monoclinic HfO2 (space group P2_1/c), H at an interstitial site neighboring a substitutional Mg impurity at the Hf site, charge -1, C1 symmetry, local vibrational mode: the 3rd highest of 3, a bend or wag of H across its bond to O by r2SCAN meta-GGA (remark: its lab check passed, but had no case like this; may lie within the host's longitudinal optical band) → change in harmonic vibrational frequency on ¹⁸O labelling of a neighbouring ¹⁶O atom -7.0 1/cm
dissociation of aqueous [Ni(C2H3N3)(H2O)5]²⁺ into [Ni(C2H2N3)(H2O)5]⁺ and H⁺, ligand, in any protonation state: 1,2,4-triazole by r2SCAN-D4/SMD//B3LYP-D4 with no outer waters and a literature proton hydration energy (remark: the same calculation in ωB97M-V/SMD missed its lab check; the method's mean absolute error on like measurements is 4.0 log units) → dissociation constant (pKa, 25 °C) 5.3
PH3 adsorbed on Si0.5Ge0.5(100)-(2×1), with one Cl on each dimer atom, coverage 0.82 per nm², intact by r2SCAN+rVV10 (remark: one random arrangement of the alloy) → nearest nonbonded approach of adsorbate P to surface Cl 3.55 Å, largest change in d(P–H) from the free to the adsorbed molecule -0.001 Å
W single atom on a free-standing 1H-MoS2 monolayer with a single O-for-S substitution in the top S layer, where it lands from above by r2SCAN+rVV10 (remark: the atom pulls one of the sheet's from its place) → Bader charge on the W atom 1.14 e, Hirshfeld atomic spin moment, W 2.21 μ_B, N↑ − N↓ 4 μ_B, distance of closest approach between W and O atoms 2.02 Å, distance of closest approach between W and S atoms 2.23 Å, distance of closest approach between W and Mo atoms 2.62 Å
c-CH2CH2CH2CHCH/Ru(0001) by r2SCAN+rVV10//rev-vdW-DF2 (remark: the same calculation in rev-vdW-DF2 missed its lab check) → chemisorption or physisorption energy (negative if bound) -1.85 eV, formation energy referenced to gas-phase CH4 and H2 3.58 eV
amorphous SiO2 surface at a coverage of 4.1 Si-CH3 groups per nm², O atom (in C7H6O; bonded to C, and to Si of the surface) of reacted benzaldehyde (turned into C8H9O (with CH3 from the slab, on Si)), coverage 0.69 per nm² by r2SCAN ΔSCF on r2SCAN+rVV10 geometries (remark: not checked against measurements; one small patch, and a learned potential made the glass; other products may be lower) → core-level O 1s binding-energy shift (relative to O bonded to C in gaseous benzaldehyde) -0.58 eV, initial-state part of the O 1s shift (relative to O bonded to C in gaseous benzaldehyde) -0.08 eV, final-state (screening) part of the O 1s shift (relative to O bonded to C in gaseous benzaldehyde) -0.50 eV
Cu2O(100) with 5.6 bridging OH/nm² (model of native copper oxide), MoCl5 adsorbed on a full inhibitor layer of aniline (bound by aniline + OH* → C6H6N* + H2O; 4.2 per nm²), 1.43 nm² cell, gas at 10 Pa by transition-state theory on HSE06-D3(BJ)//r2SCAN+rVV10 (remark: not checked against measurements; its electronic state is in doubt; the adsorbed precursor is ionized, so this holds only at about one per cell; with estimated vibrations) → log10 θ_mol,eq (fractional, non-reactive) at 400 °C -7.6
amorphous InGaZnO4 quenched at 270 K/ps, In atom (bonded to 6 O; 3.25 Å from the defect) at an O vacancy (charge 0; the missing O was bonded to 1 In and 2 Zn; nearest metals Zn at 1.4 Å, In at 1.7 Å, Zn at 1.8 Å, In at 3.2 Å and Zn at 3.5 Å) by r2SCAN meta-GGA (remark: such values missed their lab check, which had only other elements; a learned potential made the glass; the structure isn't a minimum in HSE06) → ¹¹⁵In C_Q 147 MHz, η (EFG) 0.46
the reaction CN* → C* + N* on Si-terminated PtSi(011) (axes b < a < c) by optB88-vdW//rev-vdW-DF2 (remark: not checked against measurements; the surface itself rearranges) → reaction energy at infinite separation of the adsorbed species 2.65 eV
BuNH2 adsorbed on bare monoclinic WO3(001), coverage 0.92 per nm², intact by ωB97M-V//r2SCAN+rVV10 → E_slab+ads − E_slab − E_ads,free -1.90 eV
adsorbed titanium cluster of 3 atoms on clean MgO(100), lowest form found, unreacted with the surface by GGA-PBEsol (remark: the same calculation in r2SCAN+rVV10 missed its lab check) → average adatom–adatom binding energy per atom of the cluster, isolated-adatom reference (positive = attractive) 1.38 eV, energy cost of splitting off one atom as an isolated adatom 2.05 eV, energy per atom above the bulk-metal reference 2.52 eV, average binding energy per atom of the supported cluster, free-atom reference (positive = bound) 3.30 eV
GaN (space group P6_3mc), Bi on N's site at the extrinsic stacking fault on (0001), charge 0 by r2SCAN meta-GGA → net atomic charge of Bi from Bader analysis, site nearest the fault plane -0.72 e, nearest-neighbour distance of Bi at the site closest to the fault plane 2.403 Å, Bader charge on Bi in the bulk-like region far from the fault -0.75 e, shortest interatomic distance to Bi at a site far from the fault 2.411 Å, relaxation volume far from the fault 26.6 Å³
first transition state in the aqueous cleavage of the Si-C bond of SiF3-CH3 (a cluster model of a low-k organosilicate) by OH⁻, 4 further explicit waters, etchant at 1 mol/L, associative path; at this point: Si-O forms and H transfer by ωB97M-V/SMD//B3LYP-D4 → Wiberg bond order between the central Si and the leaving C 0.85, central Si atomic charge (IAO) 2.02 e, intrinsic atomic orbital (IAO) charge of the departing carbon -0.96 e, Si-O Wiberg bond order (forming bond) 0.04
O diffusion along the Σ3 (111)[1-10] symmetric tilt grain boundary in fcc Rh by r2SCAN meta-GGA (remark: this method missed its lab check) → activation energy for diffusion along [1-10] (including any defect formation energy) 1.42 eV, activation energy for diffusion along [11-2] (including any defect formation energy) 1.42 eV, activation energy difference relative to bulk diffusion, along the easiest direction -0.11 eV, Q_gb,min − Q_bulk + E_seg -0.14 eV
TiN (space group Fm-3m), Pd on Ti's site at the top of the slip by 1/2[1-10] on (110) by r2SCAN meta-GGA (remark: not checked against measurements; a lower structure may be missing) → segregation energy at the site closest to the fault plane (negative = bound) -1.654 eV, E_seg at the most stable site near the fault, negative for binding -1.664 eV
polar orthorhombic Hf0.5Zr0.5O2 (space group 29) with cation-site Mg at 3.12% and compensating O vacancies on 1.56% of the O sublattice, (111) film at -1% biaxial strain, one quasi-random Zr16Hf15MgO63 cell, single domain, axis 1 the long one and 3 along the polarization as counted from fluorite by DFT-LDA (remark: not checked against measurements) → clamped-film piezoelectric coefficient d33,f along the film normal -2.05 pm/V